When monoclinic Bi2AsS2 (C2/m) is calculated with r²SCAN, the median ħω of optical transitions is 3.366 eV.
When BiCl3 (Pmmn) is calculated with DFT-LDA, the median ħω of optical transitions is 5.288 eV.
We ran r²SCAN on LaLu2TaO7 (Cmcm) (+1.5% biaxial strain in the (001) plane) and found that its median ħω of optical transitions is 9.030 eV, its E(ε) − E(0) is 5.335 meV atom⁻¹ and its average in-plane stress (tensile positive) is 4.697 GPa.
We ran AK13 on trigonal AlSc2CuO5 (P3m1) and found that its median ħω of optical transitions is 7.516 eV.
We ran r²SCAN on Ag2HgSiS4 (Pmn21) (-4.5% biaxial strain in the (001) plane, other dimensions held) and found that its median ħω of optical transitions is 5.792 eV, its E(ε) − E(0) is 39.68 meV atom⁻¹ and its average in-plane stress (tensile positive) is -6.781 GPa.
We ran HSE on cubic antiperovskite Ca3GeO (Pm-3m) (remark: doubtful) and found that its median ħω of optical transitions is 3.565 eV.
We ran HSE06+BSE on monoclinic Ga2Rb2As2O (C2/m) and found that its median ħω of optical transitions is 4.267 eV.
We ran rev-vdW-DF2 on trigonal SbSeBr (P3m1) and found that its median ħω of optical transitions is 3.248 eV.
When tetragonal AuCs5O2S (P4/mmm) is calculated with r²SCAN, the median ħω of optical transitions is 6.686 eV.
When Ba2ScBiSn2O9 (Cmmm) (on the lattice of Ba2ScBiPb2O9) is calculated with GGA-PBEsol, the median ħω of optical transitions is 5.521 eV.
We ran GGA-PBEsol on trigonal TiCaAs2O8 (P-3) and found that its median ħω of optical transitions is 6.821 eV.
When tetragonal Zr3HfO8 (I-42m) (+1.5% biaxial strain in the (100) plane, other dimensions held) is calculated with r²SCAN, the median ħω of optical transitions is 8.657 eV, the E(ε) − E(0) is 6.373 meV atom⁻¹ and the average in-plane stress (tensile positive) is 6.261 GPa.
We ran rev-vdW-DF2 on rhombohedral ZnSnGe2O6 (R3) and found that its median ħω of optical transitions is 7.232 eV.
We ran GGA-PBEsol on cubic Pb2HfCaO6 (F-43m) and found that its median ħω of optical transitions is 5.955 eV.
We ran HSE06+BSE on monoclinic CrNa3H6 (C2/m) (-1.5% biaxial strain in the (001) plane) and found that its median ħω of optical transitions is 6.085 eV.
We ran SG4 on rhombohedral PtRaCl6 (R-3m) and found that its median ħω of optical transitions is 5.978 eV.